r²SCAN gives La2Ir4AuSn3 (P-4m2) a states at the Fermi level of 0.52 per eV per atom. r2SCAN shifted to the HSE06 gap predicts that PaCu4Ag (F-43m) has a refractive index at long wavelengths of 5.91, an electronic permittivity of 34.9, a refractive index at 589 nm of 4.76, an onset of direct absorption at 1 per μm of 0.80 eV, a calculated onset above band gap of 0.20 eV and an onset of direct absorption at 10 per μm of 0.98 eV.